Simulation summary

| formula | symmetry | method | result |
|---|---|---|---|
| CCuIrSr₂ | #123 | DFT-r2SCAN | resistivity times mean free path along worst axis 67.3 ×10⁻¹⁶ Ω m² |
| Ni₃P₂Y | #12 | DFT-r2SCAN | resistivity times mean free path along worst axis 33.6 ×10⁻¹⁶ Ω m² |
| MgRuSi₄ | #140 | DFT-r2SCAN | resistivity times mean free path along worst axis 115 ×10⁻¹⁶ Ω m² |
| Ni2RhPt | P4/mmm | DFT-r2SCAN | resistivity times mean free path along worst axis 8.09 ×10⁻¹⁶ Ω m²; spin polarisation of current 20 % |
| GeLa₂Rh₂Si | #99 | DFT-r2SCAN | resistivity times mean free path along worst axis 40.2 ×10⁻¹⁶ Ω m² |
| CaIrPd | #74 | DFT-r2SCAN | resistivity times mean free path along worst axis 23.8 ×10⁻¹⁶ Ω m² |
| ZrNbRh6 | P63/mmc | DFT-r2SCAN | resistivity times mean free path along worst axis 10.5 ×10⁻¹⁶ Ω m² |
| Al₃AuLa₂Pt₄ | #115 | DFT-r2SCAN | resistivity times mean free path along worst axis 29.9 ×10⁻¹⁶ Ω m² |
| AgMnS₄Ta | #74 | DFT-r2SCAN | resistivity times mean free path along worst axis 68.3 ×10⁻¹⁶ Ω m² |
| AlHfPd | #190 | DFT-r2SCAN | resistivity times mean free path along worst axis 71.2 ×10⁻¹⁶ Ω m² |
| Ag₈BiCa₃ | #160 | DFT-r2SCAN | resistivity times mean free path along worst axis 29.9 ×10⁻¹⁶ Ω m² |
| Hf₅PdRh₄ | #123 | DFT-r2SCAN | resistivity times mean free path along worst axis 20.5 ×10⁻¹⁶ Ω m² |
| Co₃IrNb₂ | #194 | DFT-r2SCAN | resistivity times mean free path along worst axis 19.1 ×10⁻¹⁶ Ω m² |
| Mn₂Ni₅Zn₂ | #12 | DFT-r2SCAN | resistivity times mean free path along worst axis 53.4 ×10⁻¹⁶ Ω m² |
| Ru₆SnTi₅ | #71 | DFT-r2SCAN | resistivity times mean free path along worst axis 104 ×10⁻¹⁶ Ω m² |
| Pt₄Si₃Sr₂Zn | #115 | DFT-r2SCAN | resistivity times mean free path along worst axis 27.4 ×10⁻¹⁶ Ω m² |
| Mn4InSnC2 | P-6m2 | DFT-r2SCAN | resistivity times mean free path along worst axis 90.4 ×10⁻¹⁶ Ω m² |
| Sc6IrAg5 | Immm | DFT-r2SCAN | resistivity times mean free path along worst axis 17.3 ×10⁻¹⁶ Ω m² |
| RhSr₃Zn₃ | #12 | DFT-r2SCAN | resistivity times mean free path along worst axis 36.2 ×10⁻¹⁶ Ω m² |
| CaMgPt₂Si₂ | #164 | DFT-r2SCAN | resistivity times mean free path along worst axis 43.2 ×10⁻¹⁶ Ω m² |
| Ca6MgGa2 | Immm | DFT-r2SCAN | resistivity times mean free path along worst axis 46.7 ×10⁻¹⁶ Ω m²; spin polarisation of current 83 % |
| BaCuBi | P-6m2 | r²SCAN+rVV10 | resistivity times mean free path along worst axis 599 ×10⁻¹⁶ Ω m² |
| Ca₂Ge₃Ni₄Sb | #115 | DFT-r2SCAN | resistivity times mean free path along worst axis 48.3 ×10⁻¹⁶ Ω m² |
| Al₃Ti₄Zn | #123 | DFT-r2SCAN | resistivity times mean free path along worst axis 36.1 ×10⁻¹⁶ Ω m² |
| Ca₂IrN₂Ni | #136 | DFT-r2SCAN | resistivity times mean free path along worst axis 97.4 ×10⁻¹⁶ Ω m² |
| Ag₂MnPd₉ | #123 | DFT-r2SCAN | resistivity times mean free path along worst axis 9.48 ×10⁻¹⁶ Ω m²; spin polarisation of current 29 % |
| Al₂CCo₂La₂ | #12 | DFT-r2SCAN | resistivity times mean free path along worst axis 47.4 ×10⁻¹⁶ Ω m² |
| Hf5ZnSn3 | P63/mcm | DFT-r2SCAN | resistivity times mean free path along worst axis 36.0 ×10⁻¹⁶ Ω m² |
| Au₂LaZn₄ | #136 | DFT-r2SCAN | resistivity times mean free path along worst axis 23.1 ×10⁻¹⁶ Ω m² |
| AcNiSn₂ | #63 | DFT-r2SCAN | resistivity times mean free path along worst axis 29.0 ×10⁻¹⁶ Ω m² |
| RuI2Br | Ama2 | r²SCAN+rVV10 | resistivity times mean free path along worst axis 100 ×10⁻¹⁶ Ω m²; spin polarisation of current -100 % |
| GaMnV | #194 | DFT-r2SCAN | resistivity times mean free path along worst axis 16.7 ×10⁻¹⁶ Ω m²; spin polarisation of current 21 % |